Calculated properties

reaction of the F⁻ anion with Ge(GeH3)2(OH)–SiH3 (model compound for SiGe) that cleaves the Ge–Si linkage in water, 3 extra explicit H2O, [etchant] = 1 M, direct route, no adduct / PBE0-D3(BJ)/SMD//B3LYP-D4 (remark: this method missed its lab check; no saddle was found, so a constrained structure stands in for it) / TS1 Gibbs energy minus the sum of the isolated reactant Gibbs energies (Ge-F formation, Ge-Si scission, T = 25 °C): 140.6 kJ/mol
aqueous oxidation of the Si-P bond of SiH2(OH)-PH2 (a cluster model of phosphorus-doped silicon) by H2O2, stepwise oxidative pathway, 1 M etchant, 3 added explicit waters / LC-ωPBE-D3(BJ)/SMD//B3LYP-D4 (remark: this method missed its lab check; in ωB97M-V/SMD it lies below a neighboring minimum, so is no barrier from that side) / ΔG‡(TS1) vs. separated reactants (Si–O formation + H transfer, 25 °C): 74.5 kJ/mol